DFT results

rSCAN predicts that hexagonal Sn3Rh6SrAs in No. 187 (+6.75% shear strain between [11-20] and [1-100]) has a DOS near EF (about ±0.4 eV) of 0.433 states/eV per atom.